Calculated properties

- Sr2BN2Cl in Pnma, positive charge carriers (holes): r2SCAN with spin–orbit coupling maximum power factor divided by relaxation time at 600 K 17 ×10¹⁰ W/(m K² s), maximum power factor divided by relaxation time at 900 K 18 ×10¹⁰ W/(m K² s)
- WS2 in P-6m2, positive charge carriers (holes): r2SCAN with spin–orbit coupling (remark: The undoped crystal's own electrons and holes change the coefficient by 10 μV/K or more up to 10¹⁸ per cm³ at 900 K, and the second set's often at heavier doping and lower temperature too. Those values hang on the gap, and on giving electrons and holes the same relaxation time. r2SCAN usually makes a gap too narrow. HSE06 gives these bands a gap of 1.59 eV) peak relaxation-time-normalized power factor at room temperature with S at least 100 μV K⁻¹ in absolute value 2.9 ×10¹⁰ W/(m K² s), peak relaxation-time-normalized power factor at 600 K with S at least 100 μV K⁻¹ in absolute value 8.7 ×10¹⁰ W/(m K² s), peak relaxation-time-normalized power factor at 900 K with S at least 100 μV K⁻¹ in absolute value 27 ×10¹⁰ W/(m K² s)
- Na2B12H12 in P21/c, positive charge carriers (holes): r2SCAN with spin–orbit coupling (remark: The holes are so heavy that they may hop rather than move in bands, which the calculation assumes) maximum power factor divided by relaxation time at room temperature 14 ×10¹⁰ W/(m K² s), maximum power factor divided by relaxation time at 600 K 13 ×10¹⁰ W/(m K² s), maximum power factor divided by relaxation time at 900 K 12 ×10¹⁰ W/(m K² s)
- W3La2O12 in C2/c, positive charge carriers (holes): HSE06 with spin–orbit coupling (remark: The holes are so heavy that they may hop rather than move in bands, which the calculation assumes) maximum power factor divided by relaxation time at room temperature 8.3 ×10¹⁰ W/(m K² s), maximum power factor divided by relaxation time at 600 K 11 ×10¹⁰ W/(m K² s), maximum power factor divided by relaxation time at 900 K 11 ×10¹⁰ W/(m K² s)
- Lu3ScO6 in R-3, holes: HSE06 with spin–orbit coupling maximum power factor divided by relaxation time at room temperature 12 ×10¹⁰ W/(m K² s), maximum power factor divided by relaxation time at 600 K 16 ×10¹⁰ W/(m K² s), maximum power factor divided by relaxation time at 900 K 17 ×10¹⁰ W/(m K² s)
- Ba2Zn2Sb2O in P63/mmc, electrons: r2SCAN with spin–orbit coupling (remark: The undoped crystal's own electrons and holes change the coefficient by 10 μV/K or more up to 10¹⁸ per cm³ at 900 K, and the second set's often at heavier doping and lower temperature too. Those values hang on the gap, and on giving electrons and holes the same relaxation time. r2SCAN usually makes a gap too narrow. HSE06 gives these bands a gap of 0.85 eV) maximum power factor divided by relaxation time at room temperature 12 ×10¹⁰ W/(m K² s), maximum power factor divided by relaxation time at 600 K 35 ×10¹⁰ W/(m K² s), maximum power factor divided by relaxation time at 900 K 61 ×10¹⁰ W/(m K² s)
- Sr2TiSnO6 in C2/m, electrons: HSE06 with spin–orbit coupling maximum power factor divided by relaxation time at room temperature 11 ×10¹⁰ W/(m K² s)
- hexagonal Ge2Sb2Te5 in P-3m1, holes: r2SCAN with spin–orbit coupling (remark: The undoped crystal's own electrons and holes change the coefficient by 10 μV/K or more up to 10¹⁸ per cm³ at 300 K, up to 10¹⁹ at 600 K and up to 10²⁰ at 900 K, and the second set's often at heavier doping and lower temperature too. Those values hang on the gap, and on giving electrons and holes the same relaxation time. r2SCAN usually makes a gap too narrow. HSE06 gives these bands a gap of 0.25 eV) maximum power factor divided by relaxation time at room temperature 23 ×10¹⁰ W/(m K² s), maximum power factor divided by relaxation time at 600 K 54 ×10¹⁰ W/(m K² s), maximum power factor divided by relaxation time at 900 K 76 ×10¹⁰ W/(m K² s)